According to PBEsol + Landauer transport, the Σ59 (553)[1-10] symmetric tilt grain boundary in fcc Ag (remark: the same calculation in r2SCAN missed its lab check) has an area-specific resistance of 0.222 fΩ m², an average probability of electron reflection of 16.2 % and a Landauer conductance per unit cross-sectional area of 0.7292 ×10¹⁵ S/m².
According to LAK + Landauer transport, CsCl-type RhAl(110) / 8 Cl atoms nm⁻² / CsCl-type RhAl(110) (listed from the bottom up, close-packed rows parallel) (remark: the same calculation in r2SCAN missed its lab check on sharp joins of pure metals; an idealized interface) has an area-specific resistance of 19.7 fΩ m², an average probability of electron reflection of 88.8 % and a Landauer conductance per unit cross-sectional area of 0.04506 ×10¹⁵ S/m².
According to LAK + Landauer transport, the Σ89 (13 3 0)[001] symmetric tilt grain boundary in bcc W (remark: the same calculation in r2SCAN missed its lab check) has an area-specific resistance of 1.12 fΩ m², an average probability of electron reflection of 46.5 % and a Landauer conductance per unit cross-sectional area of 0.4151 ×10¹⁵ S/m².
At the r2SCAN + Landauer transport level, MnP-type NiSi(010) / 7 S atoms nm⁻² / MnP-type NiSi(010) (listed from the bottom up, close-packed rows parallel) (remark: this method missed its lab check on sharp joins of pure metals; an idealized interface) shows an area-specific resistance of 2.80 fΩ m², an average probability of electron reflection of 60.9 % and a Landauer conductance per unit cross-sectional area of 0.2178 ×10¹⁵ S/m².
At the PBEsol + Landauer transport level, the asymmetric 44.4° grain boundary (1 -11 5)/(-1 -1 1) (Σ21) in bcc Mo (remark: the same calculation in r2SCAN missed its lab check; a form of nearly equal energy has another resistance) shows an area-specific resistance of 0.794 fΩ m², a mean electron reflection probability for incidence from the (1 -11 5) grain of 49.9 %, a mean electron reflection probability for incidence from the (-1 -1 1) grain of 49.8 % and a Landauer conductance per unit cross-sectional area of 0.6279 ×10¹⁵ S/m².
According to LAK + Landauer transport, the asymmetric 64° grain boundary (7 -5 10)/(3 -1 22) in C11b WSi2 (remark: the same calculation in r2SCAN missed its lab check on pure metals' clean boundaries; a lower structure may exist; sensitive to the cell, as the crystal has few channels) has an area-specific resistance of 14.3 fΩ m², a mean electron reflection probability for incidence from the (7 -5 10) grain of 66.6 %, a mean electron reflection probability for incidence from the (3 -1 22) grain of 67.1 % and a Landauer conductance per unit cross-sectional area of 0.04672 ×10¹⁵ S/m².
According to PBEsol + Landauer transport, the C40 NbSi2(0001) / 7 atomic planes of Ta-terminated rock-salt TaN(111) / C40 NbSi2(0001) junction (listed from the bottom up, matched at 3:7:3 surface cells, strained by up to 0.6%, each crystal's close-packed rows turned from the last one's by 17° then 17°) (remark: the same calculation in r2SCAN missed its lab check on sharp joins of pure metals; an idealized interface) has an area-specific resistance of 4.42 fΩ m², an average probability of electron reflection of 61.5 % and a Landauer conductance per unit cross-sectional area of 0.1390 ×10¹⁵ S/m².
According to PBEsol + Landauer transport, the fcc Cu(111) junction with an B areal density of 7.5 × 10¹⁸ m⁻² between the two Cu leads (listed from the bottom up, close-packed rows parallel, the two leads aligned) (remark: the same calculation in r2SCAN missed its lab check on sharp joins of pure metals; an idealized interface) has an area-specific resistance of 0.345 fΩ m², an average probability of electron reflection of 27.8 % and a Landauer conductance per unit cross-sectional area of 0.8055 ×10¹⁵ S/m².
At the r2SCAN + Landauer transport level, fcc Rh [111]-tilt asymmetric GB (0 1 -1)/(-4 5 -1) (49.1°) (remark: this method missed its lab check; a form of nearly equal energy has another resistance) shows an area-specific resistance of 0.410 fΩ m², a mean electron reflection probability for incidence from the (0 1 -1) grain of 48.4 %, a mean electron reflection probability for incidence from the (-4 5 -1) grain of 49.1 % and a Landauer conductance per unit cross-sectional area of 1.189 ×10¹⁵ S/m².
According to r2SCAN + Landauer transport, the bcc Mo(110) / D513 Cu2Al3(11-20) junction (listed from the bottom up, matched at 11:2 surface cells, strained by up to 2.3%, each crystal's close-packed rows turned from the last one's by 9°) (remark: this method missed its lab check on sharp joins of pure metals; an idealized interface; a lower structure may exist) has an area-specific resistance of 2.24 fΩ m², a mean electron reflectance for upward incidence from the lower Mo of 76.5 %, a mean electron reflection probability, upper Cu₂Al₃ side of 50.7 % and a Landauer conductance per unit cross-sectional area of 0.2843 ×10¹⁵ S/m².
According to PBEsol with spin–orbit coupling + Landauer transport, the rock-salt TaC(001) / bcc W(110) junction (listed from the bottom up, matched at 5:7 surface cells, strained by up to 0.3%, each crystal's close-packed rows turned from the last one's by 9°) (remark: the same calculation in r2SCAN missed its lab check on sharp joins of pure metals; an idealized interface) has an area-specific resistance of 2.14 fΩ m², a ⟨R⟩ for electrons incident from the bottom TaC of 67.5 %, an electron reflection coefficient R (mean), top W side incidence of 60.3 % and a Landauer conductance per unit cross-sectional area of 0.2982 ×10¹⁵ S/m².
At the PBEsol + Landauer transport level, the asymmetric 24.2° tilt grain boundary about [0001], (8 -9 1 0)/(2 -1 -1 0) in hcp Ru (remark: the same calculation in r2SCAN missed its lab check) shows an area-specific resistance of 0.753 fΩ m², a mean electron reflection probability for incidence from the (8 -9 1 0) grain of 50.6 %, a mean electron reflection probability for incidence from the (2 -1 -1 0) grain of 53.3 % and a Landauer conductance per unit cross-sectional area of 0.6896 ×10¹⁵ S/m².
According to LAK + Landauer transport, the Σ11 (77-1)/(-5-57)[1-10] asymmetric tilt grain boundary in fcc Al (remark: the same calculation in r2SCAN missed its lab check) has an area-specific resistance of 0.425 fΩ m², a mean electron reflection probability for incidence from the (77-1) grain of 35.7 %, a mean electron reflection probability for incidence from the (-5-57) grain of 37.5 % and a Landauer conductance per unit cross-sectional area of 0.8606 ×10¹⁵ S/m².
At the r2SCAN + Landauer transport level, the hcp Ru(0001) / fcc Rh(111) junction (mean of 3 small samples, listed from the bottom up, strained by up to 0.3%, close-packed rows parallel, with about 50% of the atoms exchanged at random between the two interfacial planes) (remark: this method missed its lab check on sharp joins of pure metals; the mixing is imposed, and needn't be stable; it has moments that may be an artifact) shows an area-specific resistance of 0.319 fΩ m².
At the r2SCAN + Landauer transport level, the Σ9 (221)[1-10] symmetric tilt grain boundary in CsCl-type IrAl (remark: this method missed its lab check on pure metals' clean boundaries; may not be converged) shows an area-specific resistance of 5.27 fΩ m², an average probability of electron reflection of 62.0 % and a Landauer conductance per unit cross-sectional area of 0.1176 ×10¹⁵ S/m².
According to LAK + Landauer transport, the (22-1)/(001) asymmetric tilt interface between two fcc Au grains in the Σ3 misorientation about [1-10] (remark: the same calculation in r2SCAN missed its lab check) has an area-specific resistance of 0.188 fΩ m², a mean electron reflection probability for incidence from the (22-1) grain of 14.4 %, a mean electron reflection probability for incidence from the (001) grain of 13.8 % and a Landauer conductance per unit cross-sectional area of 0.7501 ×10¹⁵ S/m².
According to LAK + Landauer transport, the MnP-type NiSi(010) / CsCl-type NiAl(110) junction (listed from the bottom up, matched at 3:8 surface cells, strained by up to 2.8%, each crystal's close-packed rows turned from the last one's by 6°) (remark: the same calculation in r2SCAN missed its lab check on sharp joins of pure metals; an idealized interface; a lower structure may exist) has an area-specific resistance of 1.36 fΩ m², a ⟨R⟩ for electrons incident from the bottom NiSi of 38.5 %, a mean electron reflection probability, upper NiAl side of 64.1 % and a Landauer conductance per unit cross-sectional area of 0.3762 ×10¹⁵ S/m².
According to LAK + Landauer transport, the hcp Ru(0001) / 7.3 F atoms per nm² / CsCl-type NiAl(110) junction (listed from the bottom up, matched at 13:7 surface cells, strained by up to 1.1%, close-packed rows parallel) (remark: the same calculation in r2SCAN missed its lab check on sharp joins of pure metals; an idealized interface; a lower structure may exist) has an area-specific resistance of 2.04 fΩ m², a mean electron reflectance for upward incidence from the lower Ru of 79.2 %, a mean electron reflection probability, upper NiAl side of 65.4 % and a Landauer conductance per unit cross-sectional area of 0.3537 ×10¹⁵ S/m².
According to r2SCAN + Landauer transport, the CsCl-type RhAl(110) / 4 atomic planes of rock-salt TiN(001) / CsCl-type RhAl(110) junction (listed from the bottom up, matched at 7:10:7 surface cells, strained by up to 1%, each crystal's close-packed rows turned from the last one's by 9° then 9°) (remark: this method missed its lab check on sharp joins of pure metals; an idealized interface) has an area-specific resistance of 6.69 fΩ m², an average probability of electron reflection of 73.0 % and a Landauer conductance per unit cross-sectional area of 0.1091 ×10¹⁵ S/m².
At the r2SCAN + Landauer transport level, bcc-W(110)/rs-TiN(111)/bcc-W(110) with an N-terminated, 11-atomic-layer TiN film (listed from the bottom up, matched at 10:9:10 surface cells, strained by up to 1.3%, close-packed rows parallel) (remark: this method missed its lab check on sharp joins of pure metals; an idealized interface) shows an area-specific resistance of 2.28 fΩ m², an average probability of electron reflection of 65.0 % and a Landauer conductance per unit cross-sectional area of 0.2847 ×10¹⁵ S/m².
At the LAK + Landauer transport level, the 60° (-3 3 -4)/(0 3 -1) asymmetric grain boundary in θ-CuAl₂ (remark: the same calculation in r2SCAN missed its lab check on pure metals' clean boundaries) shows an area-specific resistance of 0.566 fΩ m², a mean electron reflection probability for incidence from the (-3 3 -4) grain of 36.1 %, a mean electron reflection probability for incidence from the (0 3 -1) grain of 33.4 % and a Landauer conductance per unit cross-sectional area of 0.6135 ×10¹⁵ S/m².
At the r2SCAN + Landauer transport level, the fcc Rh(111) / melt-quenched TaN (≈ 10 Å) / fcc Rh(111) trilayer (the lowest in energy of 3 small samples, listed from the bottom up, close-packed rows parallel, the two leads twinned) (remark: this method missed its lab check on sharp joins of pure metals; a learned potential made the glass; the film is partly ordered; it has moments that may be an artifact) shows an area-specific resistance of 6.05 fΩ m², an average probability of electron reflection of 93.1 % and a Landauer conductance per unit cross-sectional area of 0.1538 ×10¹⁵ S/m².
According to PBEsol with spin–orbit coupling + Landauer transport, the Σ29 (520)[001] symmetric tilt grain boundary in bcc Ta (remark: the same calculation in r2SCAN missed its lab check) has an area-specific resistance of 0.717 fΩ m², an average probability of electron reflection of 56.2 % and a Landauer conductance per unit cross-sectional area of 0.7840 ×10¹⁵ S/m².
At the r2SCAN + Landauer transport level, the asymmetric 21.8° grain boundary (1 -5 3)/(1 -17 5) (Σ21) in CsCl-type RuAl (remark: this method missed its lab check on pure metals' clean boundaries; a lower structure may exist; a form of nearly equal energy has another resistance) shows an area-specific resistance of 1.39 fΩ m², a mean electron reflection probability for incidence from the (1 -5 3) grain of 65.5 %, a mean electron reflection probability for incidence from the (1 -17 5) grain of 64.0 % and a Landauer conductance per unit cross-sectional area of 0.4668 ×10¹⁵ S/m².